DFT results

We ran DFT (r2SCAN) on trigonal Fe7Co2 intermetallic in P-3m1, No. 164 (remark: 40% if the elements aren't told apart) and found that its relative area of the most exposed facet family in the Wulff construction is 21 %.
When Pd3Sb2P in Cmc21 is calculated with DFT (r2SCAN), the heat of formation is -0.38 eV atom⁻¹.